DFT results

Compound  System  Functional  Remark  Result
InP  N_P–O_P center, charge -1  r²SCAN  such values missed their lab check, which had only other elements; one k-point can split like atoms by about 0.3 eV  In 3d BE(defective) − BE(pristine), initial state only, single atom, higher-valued of 2 kinds of site at 4.2 Å from the defect centre -0.03 eV; average initial-state In 3d core-level shift (CLS, binding-energy scale) from pristine bulk for 2 atoms in the shell 4.4 Å from the defect center, lower in value of the shell's 2 environments -0.32 eV; In 3d BE(defective) − BE(pristine), initial state only, single atom, higher-valued of 2 kinds of site at 4.4 Å from the defect centre -0.19 eV; initial-state contribution to the P 2p XPS binding-energy shift from the pristine crystal, averaged over 2 atoms 5.2 Å from the defect centre -0.21 eV; initial-state contribution to the P 2p XPS binding-energy shift from the pristine crystal, averaged over 2 atoms 5.3 Å from the defect centre -0.15 eV; initial-state contribution to the In 3d XPS binding-energy shift from the pristine crystal, averaged over 2 atoms 5.5 Å from the defect centre -0.28 eV
bixbyite In2O3  C_O–Ti_In center, charge +1, on the In site with 6 O at 2.13 to 2.23 Å  r²SCAN  such values missed their lab check, which had only other elements  In 3d E_B(defective) − E_B(pristine) in the initial-state picture for an atom 4.1 Å from the defect centre 0.49 eV